{"compound": "SmCuPb", "space_group": "P63mc", "system": "(10-12) surface, another cut", "method": "r²SCAN", "surface energy [J/m²]": 1.09}
{"compound": "La3Ag3Bi4", "space_group": "I-43d", "system": "(411) surface", "method": "r²SCAN", "remark": "may be polar", "surface energy [J/m²]": 0.87}
{"compound": "Cd1 Mg1 Te4 Zn2", "space_group": "I-4", "system": "(110)-oriented surface, another cut of the same face", "method": "r²SCAN", "surface energy [J/m²]": 0.59}
{"compound": "LuZrN2", "space_group": "R-3m", "system": "(10-14) surface", "method": "r²SCAN", "surface energy [J/m²]": 1.46}
{"compound": "La3 Mo1 O6", "space_group": "R-3", "system": "(0001)-oriented surface", "method": "r²SCAN+U", "remark": "perhaps lowered by a distortion", "surface energy [J/m²]": 1.03}
{"compound": "HfMoO4", "space_group": "P21/c", "system": "(011) surface", "method": "r²SCAN+rVV10", "surface energy [J/m²]": 1.57}
{"compound": "Ge2 Mn1 Pd3", "space_group": "Pnma", "system": "(011)-oriented surface", "method": "r²SCAN", "surface energy [J/m²]": 1.25}
{"compound": "Mo1 Nb1 W1", "space_group": "Fmm2", "system": "(111)-oriented surface", "method": "r²SCAN", "surface energy [J/m²]": 3.22}